First-principles data

[HSE06 on r2SCAN geometries] low-density non-crystalline InGaZnO4 (mass density 4.75 g/cm³), O atom (bonded to 2 In, 1 Ga and 1 Zn at 1.88 to 2.28 Å), defect-free, quenched sample 7 (remark: such values missed their lab check; a learned potential made the glass): ¹⁷O QCC (C_Q) = 2.80 MHz